Simulation summary

We ran r2SCAN on CsTlO2 [R-3m] and found that its conduction-band effective mass is 0.34 m_0.
We ran r2SCAN+D4 on HfNBr [Pmmn] and found that its conduction-band effective mass is 0.53 m_0.
We ran r2SCAN+rVV10 on cubic perovskite RbPbBr3 and found that its conduction-band effective mass is 0.27 m_0.
We ran r2SCAN+rVV10 on cubic RbPbI3 [Pm-3m] and found that its conduction-band effective mass is 0.21 m_0.